Calculated properties

Q: What does r²SCAN give for the (110) surface of rock-salt HfC (Fm-3m) (ending in HfC over HfC)?
A: The directionally averaged tensile surface stress is 0.9 N/m.

Task: estimate the r2SCAN+U result for the (0 0 1) surface of NiV<sub>2</sub>Te<sub>2</sub>O<sub>10</sub> (P-1, No. 2) (O termination above O and V).
Answer: directionally averaged tensile surface stress 0.4 N/m

Q: What does r²SCAN give for the (111) surface of Ba2RuH6 (Fm-3m) (ending in Ba over 3 H)?
A: The directionally averaged tensile surface stress is 1.2 N/m.

Task: estimate the r²SCAN result for the (1 0 2) surface of KCu<sub>4</sub>S<sub>3</sub> (P4/mmm, No. 123) (Cu termination above Cu and S).
Answer: directionally averaged tensile surface stress 0.0 N/m

Q: What does r²SCAN give for the (101) surface of Nb4NiP (P4/mcc) (ending in 2 Nb over NiP)?
A: The directionally averaged tensile surface stress is 2.8 N/m.

Task: estimate the r²SCAN result for the (1 0 1) surface of CeZn<sub>3</sub> (Pnma, No. 62) (Zn termination above Ce).
Answer: directionally averaged tensile surface stress 0.6 N/m

Q: What does r2SCAN+rVV10 give for the (1 0 1) surface of Y<sub>6</sub>PdTe<sub>2</sub> (Pnma, No. 62) (Y termination above Y and Y)?
A: The directionally averaged tensile surface stress is 1.0 N/m.

Task: estimate the r²SCAN result for the (100) surface of Hg2Ge2AsP3 (C2) (ending in half a plane of P over HgGe).
Answer: directionally averaged tensile surface stress 1.1 N/m